DFT results

| formula | symmetry | system | measured | functional | remark | result |
|---|---|---|---|---|---|---|
| L12 AgAu3 | Pm-3m | - | - | PBE | - | average DOS within approximately ±0.4 eV of the Fermi level 0.285 states/eV per atom; G$_{VRH}$ 23.42 GPa; Young's modulus (Voigt–Reuss–Hill average) 66.19 GPa; mixing energy relative to Ag and Au in the Fm$\bar{3}$m structure -46.38 meV per atom |
| Ni$_{2}$AuSn | P4/mmm, tetragonal | substitutional In impurity at the Sn site (In$_{Sn}$), sublattice concentration 1/8 | - | PBE | - | average DOS within approximately ±0.4 eV of the Fermi level 0.583 states/eV per atom |
| ordered TiGa$_{0.5}$Al$_{0.5}$ | Pmmm, orthorhombic | - | - | PBEsol | - | formation energy per atom -0.5 eV atom⁻¹ |
| HfTi$_{2}$N$_{3}$ | P2/m, monoclinic | - | - | PBE | - | average DOS within approximately ±0.4 eV of the Fermi level 0.411 states/eV per atom |
| ZrTiSi2 | Pmn21 | - | - | PBEsol | doubtful: it includes the strain energy of another functional's geometry | formation energy per atom -0.9 eV atom⁻¹ |
| wurtzite CdS | P63mc | neutral S vacancy, 36-atom cell | - | PBE | - | avg. 1NN radial relaxation around the defect (+ outward, − inward) -0.260 angstrom; maximum atomic displacement in the host lattice 0.621 angstrom |
| ordered Ga$_{0.375}$Al$_{0.625}$Sb$_{0.25}$As$_{0.75}$ | Cm, monoclinic | - | - | TPSS | - | conduction-band effective mass 0.09 m₀ |
| (1 1 0) rock-salt lead monoselenide surface | - | 8.6-Å-thick slab | bulk PbSe (rocksalt, Fm-3m): smallest direct gap 0.29 eV (300 K) | PBEsol | - | calculated E$_{g}$^dir 1.075 eV |
| (0 1 0) RbBSe$_{3}$ surface | P2$_{1}$/c, monoclinic | 18.4-Å-thick slab | - | revPBE+D3(BJ) | - | calculated band gap 1.7 eV |
| (1 0 0) ordered Zr$_{0.5}$Ti$_{0.5}$O$_{2}$ surface | I$\bar{4}$m2, tetragonal | 5.9-Å-thick slab | - | PET-MAD-S 1.6+D3(BJ) (machine-learned potential) | - | surface energy per unit area 1.1 J m-2 |
| ordered TiAl$_{0.5}$Ga$_{0.5}$O$_{3}$ | R3, rhombohedral | - | - | PBE | - | average DOS within approximately ±0.4 eV of the Fermi level 0.504 states/eV per atom; spin polarisation in the vicinity of the Fermi level 95.71 %; maximum local spin moment 0.788 Bohr magnetons |
| BaCo2As2 | I4/mmm | (101) surface, 11.1 Å film | - | SevenNet-0 (machine-learned potential) | - | surface energy per unit area 0.7 J m-2 |
| Pt2Si | I4/mmm | Zn substituting for Si, 1 in 8 | - | PBE | doubtful: the cell's symmetry or starting geometry may have kept it from a lower structure | lattice constant a 4.062 angstrom; c lattice constant 5.745 angstrom; doped-site bond distance d$_{avg}$, averaged over the 8 nearest neighbours 2.547 angstrom; lattice volume change on a per-atom basis 0.086 % |
| (0 0 1) ordered W$_{0.6}$Mo$_{0.4}$Si$_{2}$ surface | Fmmm, orthorhombic | 11.3-Å-thick slab | - | r2SCAN | - | avg. NN distance r$_{NN}$ 2.539 angstrom; film thickness (nucleus to nucleus) 9.084 angstrom; separation of the closest pair of atoms 2.503 angstrom |
| niobium tetratelluride | P4/mcc, tetragonal | - | - | PET-MAD-S 1.6 (machine-learned potential) | - | formation energy per atom -0.4 eV atom⁻¹ |
| BaAlSi | P-6m2 | (11-20) surface, 4.3 Å film | - | r2SCAN | - | vacuum work function 3.0 eV |